First-principles data

calcium vanadium oxide CaV₂O₆ in C2/m, monoclinic, (20-1) face
functional: r2SCAN meta-GGA
surface energy γ: 0.44 J/m2

FeAu₄ intermetallic in I4/m, tetragonal, (231) face
functional: r2SCAN meta-GGA
surface energy γ: 1.09 J/m2

LaI₂Br in Cmc2₁, orthorhombic, (010) face
functional: r²SCAN+rVV10
surface energy γ: 0.11 J/m2

yttrium germanide Y₁₁Ge₁₀ in I4/mmm, tetragonal, (101) face
functional: r2SCAN meta-GGA
surface energy γ: 1.14 J/m2

CuZnGaSe3 in Cm, (112) surface
functional: r2SCAN meta-GGA
surface energy γ: 0.43 J/m2

lanthanum thorium antimonide La₄ThSb₅ in I4/m, tetragonal, (001) face
functional: r2SCAN meta-GGA
surface energy γ: 0.57 J/m2

LaCu₂In₂ intermetallic in P4/nmm, tetragonal, (104) face
functional: r²SCAN+rVV10
surface energy γ: 1.29 J/m2

scandium hafnium tantalum germanide ScHf₄TaGe₄ in P4/m, tetragonal, (100) face
functional: r2SCAN meta-GGA
surface energy γ: 1.62 J/m2

IrHgIn₃ intermetallic in Pm-3m, cubic, (100) face
functional: r2SCAN meta-GGA
surface energy γ: 0.79 J/m2

scandium chromium oxide Sc₃CrO₆ in R-3, rhombohedral, (21-31) face
functional: r2SCAN meta-GGA
surface energy γ: 1.53 J/m2

PrFe4B4 in P42/n, (100) surface
functional: r2SCAN meta-GGA
surface energy γ: 2.01 J/m2

cesium lead lanthanum fluoride CsPbLaF₆ in P3, trigonal, (10-11) face
functional: r2SCAN meta-GGA
surface energy γ: 0.37 J/m2

AgHg₂BSe₄ in I-4, tetragonal, (211) face
functional: r2SCAN meta-GGA
surface energy γ: 0.25 J/m2

SrPdPb intermetallic in Pnma, orthorhombic, (210) face
functional: r2SCAN meta-GGA
surface energy γ: 0.65 J/m2

bismuth scandium oxide BiSc₂O₂ in I4/mmm, tetragonal, (101) face
functional: r2SCAN meta-GGA
surface energy γ: 0.82 J/m2

MnIr5 in P2/m, (001) surface
functional: r²SCAN+rVV10
surface energy γ: 2.58 J/m2

Tc2Al in I4/mmm, (105) surface
functional: r2SCAN meta-GGA
surface energy γ: 2.97 J/m2

hafnium zinc antimonide Hf₂ZnSb₃ in P-4m2, tetragonal, (001) face
functional: r2SCAN meta-GGA
surface energy γ: 0.72 J/m2

Cs₂(O₂)Br in C2/m, monoclinic, (11-2) face
functional: r²SCAN+rVV10
remark: perhaps lowered by a distortion
surface energy γ: 0.20 J/m2

calcium gallium phosphide Ca₃Ga₂P₄ in C2/c, monoclinic, (10-1) face
functional: r²SCAN+rVV10
surface energy γ: 0.71 J/m2

La2In3Bi3 in Pmmm, (111) surface
functional: r²SCAN+rVV10
surface energy γ: 0.74 J/m2

calcium hafnium nitride CaHf₃N₄ in P6₃/mmc, hexagonal, (10-10) face
functional: r2SCAN meta-GGA
surface energy γ: 1.96 J/m2

NaC₁₀NF₁₄ in P-1, triclinic, (010) face
functional: r2SCAN meta-GGA
surface energy γ: 0.03 J/m2

Co₂MnSn intermetallic in Fm-3m, cubic, (210) face
functional: r²SCAN+rVV10
surface energy γ: 2.21 J/m2